{"formula": "ordered In0.25Ga0.75Se0.875S0.125", "sg": "No. 156", "xc": "HSE06+D3(BJ)", "electron effective mass [m0]": 0.16}
{"formula": "ZrSi2O6", "sg": "No. 162", "xc": "PBEsol", "electron effective mass [m0]": 0.99}
{"formula": "YCuOTe", "sg": "P4/nmm", "xc": "PBEsol", "electron effective mass [m0]": 1.14}
{"formula": "strontium pyrophosphate (Sr2P2O7)", "sg": "No. 12", "xc": "PBEsol", "electron effective mass [m0]": 0.49}
{"formula": "Pt4Ge4TeS3", "sg": "R3", "xc": "r²SCAN", "remark": "doubtful", "electron effective mass [m0]": 0.46}
{"formula": "Mg6ZnO7", "sg": "No. 166", "xc": "PBEsol", "electron effective mass [m0]": 0.42}
{"formula": "Fr2NaInF6", "sg": "No. 225", "xc": "PBEsol", "electron effective mass [m0]": 0.46}
{"formula": "Li6NO5I", "sg": "No. 216", "xc": "r2SCAN+D3(BJ)-ATM", "electron effective mass [m0]": 0.89}